Calculated properties

a learned potential, on a structure that the potential relaxed and DFT didn't gives CsRu$_2$B$_2$ (I4/mmm, #139) a mean atomic volume of the structure optimised with a machine-learned potential and not with DFT of 20.20 Å^3/atom, a MLIP formation energy (MLIP-relaxed structure, no DFT relaxation) of 0.107 eV atom⁻¹ and a MLIP energy above competing phases (MLIP-relaxed structure, no DFT relaxation) of 377 meV atom⁻¹.